Simulation summary

1. bare TiN(100), Si atom (bonded to 3 H and Cl, and to N of the surface) of intact adsorbed SiH3Cl, coverage 0.86 per nm²: PBEsol ΔSCF on r²SCAN+rVV10 geometries (remark: its lab check passed, but had no case like this; at best metastable, as a reacted form is lower) core-level Si 2p3/2 binding energy (from the Fermi level, calibrated to one measured line) 101.85 eV
2. gaseous Co(NH2)(chd), name: amido(1,3-cyclohexadiene)cobalt: G0W0@ωB97X-D3(BJ)//ωB97X-D3(BJ) (remark: not checked against measurements; a ground state's spin is unsure) binding energy of occupied level 25 (counted from the highest, with levels of like energy grouped) 14.5 eV, binding energy of occupied level 26 (counted from the highest, with levels of like energy grouped) 14.6 eV, binding energy of occupied level 27 (counted from the highest, with levels of like energy grouped) 14.7 eV, binding energy of occupied level 28 (counted from the highest, with levels of like energy grouped) 15.7 eV, binding energy of occupied level 29 (counted from the highest, with levels of like energy grouped) 16.6 eV, binding energy of occupied level 30 (counted from the highest, with levels of like energy grouped) 17.3 eV
3. amorphous HfO$_2$ (6.7 OH per nm²) after substitution of Cl for OH at 6.7 per nm², recoil ejection of HfCl4 from the surface, kick along the outward normal to the group HfCl4 as a whole with ligands that it shared with its neighbours, which has 2 Hf-O and 4 Cl-Hf bonds to the surface and whose Hf lies 2.37 Å below the highest atom, 1.19 nm² cell at 0 K, one trajectory after a recoil of 11.8 eV: r²SCAN molecular dynamics (remark: a learned potential made the glass) gain in potential energy (at 20.04 fs) 1.86 eV, gain in potential energy (at 44.04 fs) 4.30 eV, gain in potential energy (at 74.04 fs) 6.25 eV, gain in potential energy (at 110.04 fs) 7.70 eV, gain in potential energy (at 158.04 fs) 9.05 eV, gain in potential energy (at 227.04 fs) 8.44 eV
4. ordered Hf$_{0.5}$Zr$_{0.5}$O$_2$ (Pc), O$_\text{i}$–W$_\text{Hf}$ pair, polar orthorhombic phase, Hf and Zr in alternate (001) planes, charge +1, spin 1/2, about C1 symmetry, nucleus: O with 1 W at 1.95 Å, 1 O at 1.97 Å and 2 Zr at 2.31 to 2.53 Å, part of the defect and with the most spin: hybrid DFT (HSE06) (remark: this charge is never the stable one) net p spin on the atom (in its PAW sphere) 0.523 electrons
5. Al4Sb3As (P-43m), interstitial O, an ordered alloy: r²SCAN+rVV10 with HSE06 band edges (remark: a lower state may be missing; spin-orbit coupling matters here, and is left out) transition level above valence band (+1/0) 0.18 eV, transition level below conduction band (+1/0) 1.24 eV
6. SiO$_2$, Si PKA, α-quartz structure, bonded to 4 O, 180-atom cell at 0 K, kicked about 3° off [0001], 42° from pointing at a bonded neighbour, on a line that passes 0.9 Å from the O atom 4.3 Å ahead, one trajectory after a recoil of 46.9 eV: HSE06 on r²SCAN geometries (remark: not checked against measurements) energy stored in the relaxed damage 18.04 eV
7. single Zr atom adsorbed on Ta(110): r²SCAN+rVV10 distance to the nearest Ta atom (at the easiest hop's saddle) 2.67 Å, height above the clean surface's outermost atom (at the easiest hop's saddle) 2.12 Å, Bader charge (at the easiest hop's saddle) 0.53 e, magnitude of its Hirshfeld spin moment (at the easiest hop's saddle) 1.00 μB
8. In-Zn-O in the amorphous phase (In:Zn at. ratio 2:1), O atom (bonded to 2 In and 2 Zn at 1.97 to 2.18 Å), defect-free, quenched sample 8: DFT (r2SCAN) (remark: such values missed their lab check; a learned potential made the glass) quadrupole coupling C_Q of ¹⁷O 1.58 MHz, field-gradient asymmetry η 0.56